DFT results

crystal, symmetry, system, method, remark, result
Mn5Si3-type pentatitanium trisilicide, -, -, MGGAC, -, electronic DOS in a window of about ±0.4 eV centered on the Fermi energy 0.631 states/eV per atom
YPt₃P, Pm, "Se on the P site, 1 in 6", r2SCAN+rVV10+SOC, -, electronic DOS in a window of about ±0.4 eV centered on the Fermi energy 0.455 states/eV per atom
IrB₃, P6̄m2, "neutral vacant B site (4-fold site), 72-atom cell", GAM, -, electronic DOS in a window of about ±0.4 eV centered on the Fermi energy 0.445 states/eV per atom
GeSiC, P1, -, HISS, doubtful, electronic DOS in a window of about ±0.4 eV centered on the Fermi energy 0.073 states/eV per atom
Cr₂InS₄, I4₁/amd, -, PBEsol, -, electronic DOS in a window of about ±0.4 eV centered on the Fermi energy 0.481 states/eV per atom; spin polarization near the Fermi level -1.03 %; largest on-site spin moment 2.773 μ_B
1T-titanium diselenide, -, "Au on the Ti site, 1 in 9", r2SCAN+D3(BJ), -, electronic DOS in a window of about ±0.4 eV centered on the Fermi energy 0.362 states/eV per atom
CuSbF6, P-31c, "Mg substituting for Cu, 1 in 6", PBEsol, -, electronic DOS in a window of about ±0.4 eV centered on the Fermi energy 0.195 states/eV per atom
BaMg₂Sn₂, P4/nmm, -, r2SCAN+rVV10, -, electronic DOS in a window of about ±0.4 eV centered on the Fermi energy 0.216 states/eV per atom